According to mBJ, Sr2InTaO6 [Fm-3m] has a direction-averaged hole mass mh (harmonic mean) of 1.520 m₀.

At the PBE+D3(BJ) level, P2TeO8 [No. 12] shows a ΔEf of -1.53 eV atom⁻¹.

At the PET-OMat-S (machine-learned potential) level, MnPt5Ni6 [No. 123] (biaxially strained by -1% in the (001) plane) shows a V/N of 13.0 Å³/atom.

At the PET-OMAD-S (machine-learned potential) level, TaNb2WGe4 [R3m] shows a GH of 37.15 GPa, a modulus of elasticity (Hill average) of 102.7 GPa, an elastic stiffness c11 of 193.6 GPa, an elastic stiffness c12 of 104.7 GPa, an elastic stiffness c13 of 136.9 GPa and an elastic stiffness c33 of 157.7 GPa.

According to DFT (PBE), Li2MnCl4 [No. 69] (biaxially strained by +1.5% in the (001) plane) has a cell parameter a of 7.374 Å, a lattice parameter b of 7.376 Å, a unit-cell parameter c of 10.33 Å, a ρ_calc of 2.489 g/cm3, a mean distance to the closest neighbouring atom of 2.520 Å and a shortest center-to-vertex distance in the Li coordination polyhedron of 2.583 Å.

According to r2SCAN meta-GGA, ordered Cd0.5Zn0.5Te [No. 160] has a V/N of 31.9 Å³/atom.

According to r2SCAN meta-GGA, SnSi13 [No. 146] has a ΔEf of 0.03 eV atom⁻¹.

According to MACE-MPA-0 (machine-learned potential), TaNbCN [No. 123] (biaxially strained by +2.4% in the (001) plane) has a V/N of 11.4 Å³/atom.

At the MACE-MPA-0 (machine-learned potential) level, FeNiB2 [No. 38] (ε_[010] = -1%, uniaxial) shows a V/N of 7.8 Å³/atom.

At the DFT (PBEsol) level, CsSn [No. 63] shows a ρ_calc of 4.393 g/cm3, a mean distance to the closest neighbouring atom of 3.387 Å, a cell parameter a of 5.917 Å, a lattice parameter b of 14.19 Å, a unit-cell parameter c of 4.533 Å and a mean distance between the tin site and the 2 closest atoms of 2.839 Å.

At the DFT (PBEsol) level, MnCdTe2 [R3m] (spins alternating (10-11) planes) shows a maximum spin magnetic moment on a single atom of 4.101 μB and a total energy relative to the ferromagnetically initialized calculation of -115.1 meV per Mn atom.

According to MACE-MPA-0+D3(BJ) (machine-learned potential), ordered In0.5Al0.5Sb [No. 115] (under 8 GPa pressure) has a lowest optical-branch frequency at the BZ center (negative for an imaginary mode) of 26.65 cm-1.

At the DFT-LDA level, Ge3As4 [P-43m] shows a polycrystalline longitudinal elastic wave velocity vl of 4.255 km s⁻¹, a shear sound speed (polycrystalline) of 2.390 km s⁻¹ and a Debye temperature from elastic wave velocities of 278.5 K.

According to r2SCAN meta-GGA, ordered Si0.5Ge0.5 [No. 119] (remark: doubtful: it includes the strain energy of another functional's geometry) has a ΔEf of 0.45 eV atom⁻¹.

At the DFT (PBE) level, Zr3Mo2CrN6 [No. 156] (remark: not the ground state) shows a computed band gap of 0.00 eV.

At the revTPSS level, Mn4HgPb [P-6m2] shows a computed band gap of 0.00 eV.